Simulation summary

1. triclinic HfO₈Ti₃ (P1̄, no. 2), hole transport: HSE06 with spin–orbit coupling highest power factor normalised by the relaxation time at 300 K 16 ×10¹⁰ W/(m K² s), highest power factor normalised by the relaxation time at 600 K 32 ×10¹⁰ W/(m K² s), highest power factor normalised by the relaxation time at 900 K 41 ×10¹⁰ W/(m K² s)
2. CdInSbSe (R3m), holes: HSE06 with spin–orbit coupling Seebeck coefficient at 300 K and a carrier concentration of 1e+18 cm⁻³ 311 μV K⁻¹, Seebeck coefficient at 300 K and a carrier concentration of 1e+19 cm⁻³ 145 μV K⁻¹, Seebeck coefficient at 300 K and a carrier concentration of 1e+20 cm⁻³ 55 μV K⁻¹